DFT results

[r²SCAN] La2(HPO3)3 [Pnma]: E_form = -2.48 eV per atom
[r²SCAN] Ba3MoN3 [P63/m]: net spin moment = 0.00 Bohr magnetons per atom
[r²SCAN] Hf₆C₅ (hafnium carbide) [No. 12], interstitial He atom (Heᵢ): He–host binding energy for a single guest atom = -2.80 eV, lattice volume expansion due to a single helium interstitial = 4.2 Å3, total magnetic moment of the cell with one extra He atom relative to the pristine cell = 0.00 μ_B
[r2SCAN+rVV10] ZnInAsSe [R3m], (11-20) surface: surface energy = 0.57 J/m2
[r²SCAN] Sr₆CdSnB₆O₁₈ [No. 148], (11-20)-oriented surface (remark: about 2.3 eV more on a face of like energy): electron affinity Eea calculated with a semilocal XC functional = 0.02 eV, ionization potential (semilocal DFT) = 4.46 eV
[r2SCAN+rVV10] NbNaO₂F₂ [No. 14] (remark: or more): effective electron mass mn* in the direction of largest mass = 50 m_e, mh* along the heaviest direction = 50 m_e
[HSE06 with spin-orbit coupling] Cu2BeSiTe4 [I-4]: offset of the lowest direct bandgap above the fundamental bandgap (HSE06 hybrid functional with spin–orbit interaction) = 0.33 eV, decrease in the HSE06 bandgap on including SOC = 0.20 eV
[a hydrogen-like model (on r2SCAN's band mass)] InAlN₂ (indium aluminum nitride) [No. 26], interstitial Mg atom (Mgᵢ) (remark: a hydrogen-like estimate): donor level below the CBM = 0.03 eV, deepest defect level measured from the nearest band edge = 0.11 eV
[r2SCAN+rVV10] BaCu2Zn3 [P6/mmm]: ρ_calc = 7.02 g/cm^3, formation energy with respect to competing phases = 86 meV/atom, cohesive energy = 2.69 eV per atom, total density of states (TDOS) at EF = 0.50 per eV per atom
[r²SCAN] MnPt₆Sb (manganese platinum antimonide) [No. 123]: net spin moment = 0.00 Bohr magnetons per atom
[r²SCAN] YFeB₄ (yttrium iron boride) [No. 55] (remark: the magnetic order is undecided): net spin moment = 0.00 Bohr magnetons per atom
[r²SCAN] intermetallic Nb₃Al₂ [No. 127], (101)-oriented surface: surface energy = 2.54 J/m2